DFT results

* P_Si associated with H near the HfO2/SiO2/Si0.75Ge0.25(001) interface, Si0.75Ge0.25 strained to Si, 2.1 Å below interface 1 on the Si0.75Ge0.25 side, top SiO2/Si0.75Ge0.25(001) interface: HISS (remark: one site in one model; shallow levels aren't counted; includes a wider rearrangement of the stack) stable charge state q for E_F anywhere in the Si0.75Ge0.25 band gap 0.00 e
* Ge on Si's site near the interface of pseudomorphic Si0.75Ge0.25 on Si(001), 2.0 Å into the Si from interface 1, Si coordination 4: r2SCAN (remark: one site in one model; shallow levels aren't counted) stable charge state q for E_F anywhere in the Si0.75Ge0.25 band gap 0.00 e